Computed values

- otherwise uncovered (10-10) surface of InN, reaction NH3(g) + H* → NH2* + H2(g) (exchange with a surface group; the molecule's H atom bonds to the surface group's H atom, and the rest of the molecule stays on the surface) at a surface In atom, 1.61 nm² supercell: r2SCAN+rVV10 H-H distance at the transition state (a bond that the reaction forms) 0.77 Å, N-H distance at the transition state (a bond that the reaction breaks) 2.19 Å, In-H distance at the transition state (a bond that the reaction breaks) 2.34 Å, lower bound on the transition state's imaginary frequency 169 cm-1